Zn2CdMg3Se6 in No. 156 / r2SCAN / formation energy per atom: -1.12 eV/atom
TaNbLi2O6 in No. 146 / SevenNet-l3i5 (machine-learned potential) / average volume per atom: 11.7 Å3/atom
AlCo2CuO4 in No. 12, at p = 12 GPa / LDA / density of states within about 0.2 eV of the Fermi energy: 0.344 states/eV per atom
InBAs2 in No. 160, cell parameters taken from InBP2 / r2SCAN / average nearest-neighbor distance: 2.152 Å / average As-site bond length (first coordination sphere): 2.140 Å
ordered Ga0.25In0.75Sb in No. 38, +2.4% uniaxial deformation along [010] / SevenNet-l3i5 (machine-learned potential) / strain energy per atom: 2.218 meV atom⁻¹ / stress along the uniaxial loading direction (positive for tension): 0.847 GPa
Mn3Fe4CdO12 in C2/m / PBE+U / average volume per atom: 10.6 Å3/atom
PdPtCoMn in No. 25 / PBE / cell length a: 2.750 Å / b-axis lattice constant: 3.700 Å / c-axis length: 5.485 Å / crystal density: 12.36 g/cm^3 / average nearest-neighbor distance: 2.670 Å / smallest first-neighbour distance of manganese: 2.691 Å
InPd2La in No. 194, at p = 4 GPa / PBEsol / calculated energy band gap: 0.00 eV
ReMo3Se8 in No. 25 / PBE+D3(BJ) / average volume per atom: 19.6 Å3/atom
InV2O4 in No. 141 / PBE+U / average volume per atom: 12.3 Å3/atom
tin monosulfide, two-dimensional (2D) nanosheet / HSE06@PBE / valence band maximum below the vacuum level: 4.96 eV
Ni8CoFe2Mn in No. 25, +1.2% uniaxial deformation along [010] / RPBE / net magnetic moment μ: 1.32 μ_B/atom